- subsurface O_i in WSi$_2$(112) (tetragonal, Si termination), the most weakly bound atom of an adsorbed layer of 9.7 O atoms/nm² (8 per cell), with the others left on the surface, most stable site up to 2.15 Å deep: RPBE on rescaled rev-vdW-DF2 geometries (remark: the same calculation in rev-vdW-DF2 missed its lab check on pure metals; the layer reconstructs the surface, and other reconstructions may be lower; metastable, as a structure with another adatom moved lies lower) ΔE relative to on-surface O 1.86 eV